Calculations on a self-trapped hole in RbCu2VS4 (Ama2) with r2SCAN (remark: no self-trapped carrier was found) yield a self-trapping energy E_ST of 0.00 eV.
Calculations on a random alloy of Ni0.25Mg0.75PdF6 (R-3) with r2SCAN+U yield a formation energy per atom of -2.2 eV/atom.